rock salt Al0.75Sc0.25N with Ca on 6.25% of the cation sites and compensating vacancies on 2.08% of the N sites, stress-free, one quasi-random Al33Sc12Ca3N47 cell; HSE06 on r2SCAN+rVV10 geometries (remark: this method missed its lab check); calculated band-gap energy (counting any defect levels): 1.66 eV
wurtzite AlN co-doped with Zn (6.25% of cation sites) and Mo (2.08% of cation sites), zero stress, one Al44Zn3MoN48 special quasirandom structure (SQS); HSE (remark: this method missed its lab check); calculated band-gap energy (counting any defect levels): 2.33 eV
non-polar orthorhombic HfO2 (space group Pbcn) doped with 6.25 cat.% Sn, zero stress, one Hf30Sn2O64 special quasirandom structure (SQS); GGA-PBEsol (remark: not checked against measurements); calculated band-gap energy (counting any defect levels): 4.25 eV
Y-doped m-Hf0.5Zr0.5O2 (P21/c), 12.5 cat% Y, with 3.12% compensating O vacancies, epitaxially strained to the (001) plane of the polar phase at 0% biaxial strain, in its own lowest-energy orientation, single Hf14Zr14Y4O62 SQS; HSE06 on r2SCAN+rVV10 geometries (remark: not checked against measurements); calculated band-gap energy (counting any defect levels): 5.19 eV
monoclinic (P21/c) HfO2 with La on 6.25% of the cation sites and Ta on 6.25% of the cation sites, stress-free, one quasi-random Hf28La2Ta2O64 cell; HSE06 on r2SCAN+rVV10 geometries (remark: not checked against measurements); calculated band-gap energy (counting any defect levels): 5.21 eV
Hf0.5Zr0.5O2:Sc (Pca2₁, 6.25% cation-site substitution, 1.56% of O sites vacant for charge balance), (111) film, biaxial strain ε = -3%, one Hf15Zr15Sc2O63 quasirandom cell, lowest-lying unconstrained +P to −P path found, 32 f.u.; HSE06 on r2SCAN+rVV10 geometries; calculated band-gap energy (at the transition state): 5.42 eV
antipolar orthorhombic (Pbca) HfO2 with Ba on 3.12% of the cation sites and compensating vacancies on 1.56% of the O sites, clamped to the polar phase's (001) plane at -1% biaxial strain, in its own lowest orientation, one quasi-random Hf31BaO63 cell; HSE06 on r2SCAN+rVV10 geometries (remark: not checked against measurements); calculated band-gap energy (counting any defect levels): 5.82 eV
polar orthorhombic (Pca21) Hf0.5Zr0.5O2 with Ce on 6.25% of the cation sites, (111) film, biaxial strain ε = -3%, one Hf15Zr15Ce2O64 quasirandom cell, lowest-lying unconstrained +P to −P path found, 32 f.u.; HSE06 on r2SCAN+rVV10 geometries; calculated band-gap energy (at the transition state): 3.99 eV
La-doped wurtzite Al0.67Sc0.33N with La on 2.08% of cation sites, zero stress, one Al31Sc16LaN48 special quasirandom structure (SQS); r²SCAN (remark: the same calculation in HSE06 missed its lab check); calculated band-gap energy (counting any defect levels): 3.61 eV
cubic rocksalt (B1) AlN with 25% erbium substitution on the cation sublattice, zero stress, one Al36Er12N48 special quasirandom structure (SQS); DFT-LDA (remark: the same calculation in HSE06 missed its lab check; 4f levels left out); calculated band-gap energy (counting any defect levels): 1.78 eV
Ca-substituted Pbca Hf0.5Zr0.5O2 (antipolar orthorhombic), Ca/(all cations) = 3.12%, compensating O vacancy site fraction = 1.56%, epitaxially strained to the (001) plane of the polar phase at -1% biaxial strain, in its own lowest-energy orientation, single Zr16Hf15CaO63 SQS; r2SCAN+rVV10 (remark: not checked against measurements); calculated band-gap energy (counting any defect levels): 4.27 eV
wurtzite Al0.67Sc0.33N co-doped with Mg (8.33% of cation sites) and Hf (8.33% of cation sites), zero stress, one Al24Sc16Hf4Mg4N48 SQS supercell, coherent switching path through the planar layered-hexagonal structure; HSE06 on r2SCAN+rVV10 geometries; calculated band-gap energy (at the transition state): 2.57 eV
tetragonal P42/nmc ZrO2 with Y and Ta substituting 12.5% and 12.5% of the cations, respectively, zero stress, one Zr24Y4Ta4O64 special quasirandom structure (SQS); GGA-PBEsol (remark: not checked against measurements); calculated band-gap energy (counting any defect levels): 3.75 eV
α-PbO2 form of TiO2 co-doped on the Ti sublattice with 1 Al and 1 Sb per 16 formula units, energetically preferred among sampled configurations, mechanically free, P1 structure; HSE06 on r2SCAN+rVV10 geometries (remark: not checked against measurements; the α-PbO2-type cell's phonons weren't tested); calculated band-gap energy: 4.08 eV
wurtzite AlN with Ge on 18.8% of the cation sites and compensating vacancies on 6.25% of the cation sites, stress-free, one quasi-random Al36Ge9N48 cell; HSE (remark: this method missed its lab check); calculated band-gap energy (counting any defect levels): 3.84 eV
non-polar orthorhombic (Pbcn) ZrO2 with Sc on 6.25% of the cation sites and F on 3.12% of the anion sites, stress-free, one quasi-random Zr30Sc2O62F2 cell; r2SCAN+rVV10 (remark: not checked against measurements); calculated band-gap energy (counting any defect levels): 5.02 eV
the 180° domain wall on (21-30) in wurtzite MgTe, an IDB* with a kink every 2½ cells, whose step moves those kinks, at -3% biaxial strain across the polar axis; HSE06 on r2SCAN+rVV10 geometries (remark: not checked against measurements; small changes of the gap are unreliable); calculated band-gap energy (of a single domain, on the supercell's k-mesh): 3.27 eV; calculated band-gap energy (with the walls, on the supercell's k-mesh): 3.31 eV; valence band maximum relative to that of a single domain: 0.00 eV; ΔEc relative to a single domain: 0.04 eV
perovskite PbTiO3, (001) film at -3% biaxial strain, space group P4mm; DFT-LDA (remark: not checked against measurements; functionals give different forms of the perovskite cell); calculated band-gap energy: 1.54 eV
Pbcn-phase HfO2 with Al substituting 6.25% of the cations, compensated by O vacancies at 1.56% of O sites, epitaxially strained to the (111) plane of the polar phase at +2% biaxial strain, in its own lowest-energy orientation, single Hf30Al2O63 SQS; r2SCAN+rVV10 (remark: not checked against measurements); calculated band-gap energy (counting any defect levels): 4.46 eV
180° domain wall on the (21-30) plane in wurtzite ZnSe, stepped IDB* (a kink each 2½ cells), propagating through movement of those kinks, under +3% c-plane biaxial strain; HSE06 on r2SCAN+rVV10 geometries (remark: not checked against measurements; small changes of the gap are unreliable); calculated band-gap energy (of a single domain, on the supercell's k-mesh): 2.14 eV; calculated band-gap energy (with the walls, on the supercell's k-mesh): 2.13 eV; valence band maximum relative to that of a single domain: 0.03 eV; ΔEc relative to a single domain: 0.01 eV
tetragonal P42/nmc Hf0.5Zr0.5O2 with Al and P substituting 9.38% and 9.38% of the cations, respectively, zero stress, one Hf13Zr13Al3P3O64 special quasirandom structure (SQS); HSE06 on r2SCAN+rVV10 geometries (remark: not checked against measurements; the tetragonal cell is distorted, and is tetragonal only on average); calculated band-gap energy (counting any defect levels): 5.43 eV
Y-doped wurtzite Al0.67Sc0.33N with Y on 8.33% of cation sites, film orientation (0001), +1% biaxial strain, Al28Sc16Y4N48 simulation cell, one quasi-random structure; HSE06 on r2SCAN+rVV10 geometries (remark: this method missed its lab check); calculated band-gap energy (counting any defect levels): 4.19 eV
tetragonal (P42/nmc) phase of Hf0.5Zr0.5O2 with cation-site Gd on 6.25% of cation sites and anion-site F on 3.12% of anion sites, zero stress, one Hf15Zr15Gd2O62F2 special quasirandom structure (SQS); GGA-PBEsol (remark: not checked against measurements; 4f levels left out); calculated band-gap energy (counting any defect levels): 4.20 eV
cubic rocksalt (B1) Al0.83Sc0.17N with 2.08% yttrium substitution on the cation sublattice, zero stress, one Al39Sc8YN48 special quasirandom structure (SQS); HSE06 on r2SCAN+rVV10 geometries (remark: this method missed its lab check); calculated band-gap energy (counting any defect levels): 3.16 eV
nonpolar orthorhombic Pbcn HfO2 co-doped with 12.5% Y on the cation sublattice and 6.25% F on the anion sublattice, zero stress, one Hf28Y4O60F4 special quasirandom structure (SQS); r2SCAN+rVV10 (remark: not checked against measurements); calculated band-gap energy (counting any defect levels): 5.53 eV
monoclinic (P21/c) ZrO2 with Ba on 3.12% of the cation sites and compensating vacancies on 1.56% of the O sites, stress-free, one quasi-random Zr31BaO63 cell; HSE06 on r2SCAN+rVV10 geometries (remark: not checked against measurements); calculated band-gap energy (counting any defect levels): 5.25 eV
La,Nb-codoped polar orthorhombic HfO2 (Pca2₁) with 12.5% La and 12.5% Nb on the cation sites, all stresses relaxed to zero, one SQS model Hf24La4Nb4O64, homogeneous (not domain-wall) switching with polar and spacer layers swapped; HSE06 on r2SCAN+rVV10 geometries; calculated band-gap energy (at the transition state): 4.68 eV
AlN:B (layered hexagonal, planarity enforced, 8.33% of all cation sites, alternate (0001) planes doped), supercell of Al44B4N48, σij = 0 for all components; r2SCAN+rVV10 (remark: the same calculation in HSE06 missed its lab check); calculated band-gap energy (counting any defect levels): 4.04 eV
180° domain wall on the (21-30) plane in wurtzite LiI, array of kinks spaced 2.5 cells apart on an IDB*, wall moves as the kinks move; HSE06 on r2SCAN+rVV10 geometries (remark: not checked against measurements; small changes of the gap are unreliable); calculated band-gap energy (of a single domain, on the supercell's k-mesh): 5.41 eV; calculated band-gap energy (with the walls, on the supercell's k-mesh): 5.38 eV; valence band maximum relative to that of a single domain: 0.04 eV; ΔEc relative to a single domain: 0.01 eV
180° wall with an (010) wall plane in the polar o-phase (Pca2_1) of ZrO2, with the tetragonal pattern reversed and the polar layers in register, which is locally Pbca, strained across the polar axis by 0% along a and +1.5% along b; HSE06 on r2SCAN+rVV10 geometries (remark: not checked against measurements); calculated band-gap energy (of a single domain, on the supercell's k-mesh): 5.52 eV; calculated band-gap energy (with the walls, on the supercell's k-mesh): 5.40 eV; valence band maximum relative to that of a single domain: -0.01 eV; ΔEc relative to a single domain: -0.13 eV
polar orthorhombic (Pca21) HfO2 with Ce on 6.25% of the cation sites, epitaxially strained to the (111) plane of the polar phase at +2% biaxial strain, in its own lowest-energy orientation, single Hf30Ce2O64 SQS; r²SCAN (remark: not checked against measurements); calculated band-gap energy (counting any defect levels): 2.27 eV
polar orthorhombic (Pca21) ZrO2 with Be on 3.12% of the cation sites and compensating vacancies on 1.56% of the O sites, (111) film at +2% biaxial strain, one quasi-random Zr31BeO63 cell; r²SCAN (remark: not checked against measurements; the polar phase is strongly distorted); calculated band-gap energy (counting any defect levels): 4.22 eV